HSE06 run on an O vacancy in amorphous InGaZnO4 (cooled at 3 K/ps), mean over samples, Fermi level at the conduction band minimum, against ½O2 (remark: a learned potential made the glass; not checked against measurements) finished: lowest defect formation energy over all sites, charge state +2 = 2.17 eV, lowest defect formation energy over all sites, charge state 0 = 2.60 eV
HSE06-D3(BJ)//r²SCAN+rVV10 run on amorphous SiO2 with 4.1 OH/nm², reaction [C5H13O2Si]* + Mo(cht)(CO)3 → [C5H13O2Si]Mo(cht)(CO)2* + CO (Mo(cht)(CO)3 = tricarbonyl(cycloheptatriene)molybdenum) at a full inhibitor layer of trimethoxy(propyl)silane (bound by Si(nPr)(OMe)3 + H* → SiC5H13O2* + CH4O; 2.8 per nm²), less one molecule per cell,, slab cell with a surface area of 1.45 nm² (remark: not checked against measurements; from a constrained structure, not a true saddle; one patch of a glass that a learned potential made; the constraint may raise the top; the slab has a lower form) finished: ETS relative to the separated reactants = 1.22 eV, transition-state energy relative to the adsorbed state = 2.22 eV
optB88-vdW//rev-vdW-DF2 run on pentatitanium trisilicide(10-10) (P6_3/mcm, no. 193), outer planes as cut: Ti2/Ti2/Ti2Si2/Ti2 at depths of 0.0/0.5/2.2/3.8 Å (remark: not checked against measurements) finished: work function φ = 4.0 eV [expt.: Ti5Si3 (P63/mcm): work function = 3.71 eV]
r²SCAN on r²SCAN+rVV10 geometries run on pristine Ru(0001), C atom (bonded to 3 C and Ru; one of 2 alike) of intact adsorbed tricarbonyl(2,3-dimethylbutadiene)ruthenium, areal coverage of 0.99 per square nanometer (remark: at best metastable, as a reacted form is lower; a charge-transfer final state, so the main line may lie higher) finished: Bader charge on C in the core-hole state, including the charge of the hole = -1.20 e, Bader electrons gained by the adsorbate upon core-hole creation (overestimates the charge transfer) = 0.83
rev-vdW-DF2//r²SCAN+rVV10 run on initially bare MgO(100), after adsorbing 5.7 HF per nm², reaction HF(g) → HF(surface, split or whole), 1.41 nm² cell (remark: not checked against measurements; a rebuilt layer, which a real surface needn't reach) finished: mean energy of reaction for building up this coverage from zero = -1.75 eV, incremental reaction energy, averaged from 2.8 per nm² up to this coverage = -2.09 eV
transition-state theory on r²SCAN+rVV10 run on bare Cu(111), reaction HfCl4 → HfCl3* + Cl* at a full inhibitor layer of butyl(dimethylamino)dimethylsilane (bound by SiMe2(nBu)(NMe2) → SiC8H20N* + ½ H2; 1.3 per nm²), 1.48 nm² cell, gas at 10 Pa (remark: not checked against measurements; from a constrained structure, not a true saddle; the product can fall back, so it assumes a further step that takes 1 s; the top may be a constrained point on the way into the layer; with estimated vibrations) finished: log10 of the net turnover frequency in s⁻¹ at 150 °C, neglecting competing reactions = -1.5, log10 of the net turnover frequency in s⁻¹ at 250 °C, neglecting competing reactions = -3.6, log10 of the net turnover frequency in s⁻¹ at 350 °C, neglecting competing reactions = -4.9
r2SCAN run on N on O's site in amorphous In-Ga oxide (In:Ga = 1:2), at an O site originally bonded to Ga at 1.87 Å, Ga at 1.88 Å, Ga at 2.04 Å (remark: a learned potential made the glass; not checked against measurements, and a related check on crystals missed; a single hole may be bound too weakly; one site in one model) finished: donor ionization energy (+/0) = 0.84 eV, transition level ε(0/−) measured down from the CBM = 0.54 eV, transition level ε(+/0) measured from the VBM = 1.03 eV, acceptor ionization energy (0/−) = 1.32 eV
rev-vdW-DF2 run on CCC* → C2* + C* on Co/Si-terminated CoSi(100) (remark: not checked against measurements; the surface itself rearranges) finished: reaction energy relative to isolated adsorbed species, without coadsorbate interactions = 0.67 eV
HSE06 run on rutile germania (P4_2/mnm, no. 136), S-on-O substitution (S_O) finished: ZPL (e⁻ capture at q = +1) = 2.50 eV, lattice reorganization energy λ (e⁻ capture, initial q = +1) = 0.91 eV, average phonon energy for electron capture in charge state +1 = 75 meV, lower-bound Huang-Rhys factor for capture of an electron by the defect with charge +1 = 12.1, classical barrier for electron capture by multiphonon emission at a center of charge +1 = 0.71 eV, emission peak energy for radiative electron capture in charge state +1 = 1.60 eV
LC-ωPBE-D3(BJ)/SMD//B3LYP-D4 run on the aqueous cleavage of the Si-O bond of Si(OH)3-OB(OH)3⁻ (a cluster model of borosilicate glass) by OH⁻, 3 further explicit waters, etchant at 1 mol/L, associative path (remark: this method missed its lab check; continuum solvation is poor at so high a charge) finished: activation free energy at 25 °C (largest rise from the reactants or any earlier minimum) = 69.6 kJ/mol, log10(k_Eyring/s⁻¹) per bond at 25 °C with 1 mol/L etchant = 0.6
B2GP-PLYP-D3(BJ)//ωB97X-D3(BJ) run on the gas-phase ion-pair formation e⁻ + HNEt2 → CH3CH2NHCH2CH2⁺ (rearranged) + H⁻ + e⁻, parent molecule: diethylamine (remark: not checked against measurements) finished: thermochemical threshold at 0 K = 8.43 eV
r²SCAN+rVV10 run on AlMe2Cl adsorbed on fluorinated β-Ga2O3(010), with 2.9 terminal F and 8.7 bridging F per nm², non-dissociative adsorption, θ = 0.73 nm⁻² (remark: the surface is metastable, as it has a lower form; at best metastable, as a reacted form is lower in r2SCAN+rVV10) finished: d_min(Cl_ads-Ga_surf) = 2.45 angstrom, d_min(C_ads-Ga_surf) = 2.15 angstrom, d_min(Al_ads-F_surf) = 1.72 angstrom, largest Al-C bond length change, adsorbed minus free molecule = 0.142 angstrom, largest Al-Cl bond length change, adsorbed minus free molecule = 0.105 angstrom, largest C-H bond length change, adsorbed minus free molecule = 0.010 angstrom
PBEsol run on ruthenium aluminide (Pm-3m, no. 221), F substituting for Ru in an off-center position (remark: not checked against measurements) finished: ΔEf relative to the most stable F site (Ru-rich limit set by E_f = 0 for a native defect) = 0.00 eV, ΔEf relative to the most stable F site (Al-rich limit set by E_f = 0 for a native defect) = 0.00 eV, formation energy relative to the most stable F site, at the midpoint of the chemical potential range = 0.00 eV
r²SCAN on HSE06 geometries run on diamond cubic Si (Fd-3m), interstitial Ru, charge -1, spin 1/2, about D2d symmetry, nucleus: Ru with 10 Si at 2.44 to 2.73 Å, part of the defect and with the most spin (remark: transition-metal guests' couplings missed their lab check; the orbital term is left out, and may be large) finished: ¹⁰¹Ru Fermi-contact hyperfine parameter = 67.3 MHz, ¹⁰¹Ru anisotropic hyperfine constant b (A∥ = a + 2b) = 12.3 MHz
r²SCAN molecular dynamics run on bare β-Si3N4(10-10), recoil ejection of N from the surface, single trajectory, topmost N bonded to 2 Si atoms of the slab and given 10.2 eV of kinetic energy along the outward normal, 1.32 nm² supercell, T = 0 K finished: F_restoring on N at t = 60.62 fs = 0.26 eV/Å
optB88-vdW//rev-vdW-DF2 run on an adlayer of CH3O on Si-terminated CoSi2(111), 1.12 nm² cell (remark: not checked against measurements; the surface itself rearranges; may be far too high, as forms that rebuild the surface were set aside) finished: average formation energy per adsorbate at a coverage of 11.7 nm⁻², relative to gas-phase CH4, H2O and H2 = 0.54 eV, average formation energy per adsorbate at a coverage of 12.6 nm⁻², relative to gas-phase CH4, H2O and H2 = 0.77 eV
ωB97M-V//ωB97X-D3(BJ) run on reaction SbO⁻(g) → Sb(g) + O⁻(g) (remark: not checked against measurements) finished: D(0 K) = 4.15 eV
r²SCAN + T-matrix and Boltzmann transport run on AlSb (F-43m), interstitial Ni, neutral, 1e20 defects/cm³ (remark: this method missed its lab check) finished: lattice thermal conductivity κL at 300 K with the defect modeled as a massless force-constant perturbation = 34.8 W/m·K
one-shot HSE06 on r²SCAN+rVV10 orbitals and geometries run on freestanding ZrO2 membrane with (001) faces and 6 cation layers, derived from the centrosymmetric Pbcn polymorph, indexing cell 5.0 Å × 5.6 Å × 5.2 Å, H2O uptake of 1 per 28 Å² per side (remark: the same calculation in r2SCAN+rVV10 missed its lab check; the Pbcn crystal isn't quite a minimum; it may have no barrier to the lower form; rough, as the bare film leaves this phase; only metastable) finished: E_ads per H2O on the clean slab (negative if exothermic) = -1.262 eV
r²SCAN+rVV10 on rescaled rev-vdW-DF2 geometries run on substitutional Ag at the Mo site 3.1 Å below the Si-terminated (112) surface of tetragonal MoSi2 (remark: the same calculation in rev-vdW-DF2 missed its lab check on pure metals) finished: ΔE_sub (Ag from Ag(s), Mo to Mo(s)) = 3.52 eV, energy change on moving the impurity to this site from an equivalent site 5.0 Å below the surface = -0.62 eV
PBEsol on HSE06 geometries run on monoclinic HfO2 (P21/c), F on O's site next to interstitial N, charge +1, spin 1/2, on the O site with 3 Hf at a mean 2.08 Å, about C1 symmetry, nucleus: Hf with 6 O at 2.11 to 2.21 Å, 1 N at 2.20 Å and 1 F at 2.26 Å, 2.2 Å from the atom with the most spin (remark: this charge is never the stable one) finished: Voronoi spin population of the atom = -0.001 electrons
PBEsol + Landauer transport run on interstitial O at the 52.2° Σ75 asymmetric GB in bcc W with (3 -4 0)/(2 -11 10) planes, ML-potential energy ranking 3 of 117 (1 = lowest energy), solute loading 0.66 atoms per nm² (remark: the same calculation in r2SCAN missed its lab check on pure metals' clean boundaries) finished: solute-induced increase in specific grain boundary resistance = 0.007 fΩ m², specific resistance (resistance × area) = 1.48 fΩ m², electron reflection coefficient R (mean), (3 -4 0) side incidence = 56.7 %, electron reflection coefficient R (mean), (2 -11 10) side incidence = 57.3 %, areal Landauer conductance = 0.3840 ×10¹⁵ S/m²
rev-vdW-DF2 run on transfer of CH2CHCH2 from adsorbed Al(CH2CHCH2) to the Al/Rh-terminated RhAl(110) surface, leaving Al* (remark: this method puts whole depositions too far uphill) finished: reaction energy relative to isolated adsorbed species, without coadsorbate interactions = -0.05 eV
transition-state theory with Eckart tunneling on PBE0-D3(BJ)//ωB97X-D3(BJ) run on the gas-phase reaction RuO4 + Si(OH)(CH3)(OSiH3)2 → RuO3(OSi(CH3)(OSiH3)2)(OH), second reactant: a molecular model of a silanol beside a methyl; surface modeled: a low-k organosilicate (remark: not checked against measurements) finished: log10 k_HPL at 100 °C (k in cm³/molecule/s) = -30.5, log10 k_HPL at 200 °C (k in cm³/molecule/s) = -27.3, log10 k_HPL at 300 °C (k in cm³/molecule/s) = -25.2, log10 k_HPL at 400 °C (k in cm³/molecule/s) = -23.7